Calculated properties

r²SCAN with HSE06 band edges predicts that Fe5Si3 on top of Ge(001) has a Schottky barrier Φn of 0.57 eV and a Schottky barrier Φp of 0.08 eV.